Simulation summary

Q: What does r²SCAN+rVV10 give for TaS<sub>4</sub>(11-1) surface [C2/c] (terminated by 3 S over S)?
A: The outer atoms move out from slab middle (S) is 0.00 Å.

Q: What does r2SCAN give for MgSi<sub>2</sub>B<sub>12</sub>(100) surface [Pnma] (terminated by Mg over 2 Si)?
A: The outer atoms move out from slab middle (Mg) is 0.73 Å.